[r2SCAN] Sc3Ni2Rh (space group P4/mmm) (remark: metallic, and in good metals electrons carry most of the heat): electronic thermal conductivity from the Wiedemann–Franz law at 300 K = 79 W/m·K, Pugh's ratio B/G = 2.35, longitudinal wave velocity = 5.67 km s⁻¹, transverse wave speed cT = 2.95 km s⁻¹, average sound speed v_avg = 3.31 km s⁻¹, Debye temperature θD = 391 K, theoretical minimum κL = 1.0 W/m·K
[HSE06] CaAgZnF₆ (space group P4₂nm, no. 102): calculated Eg (direct) = 2.48 eV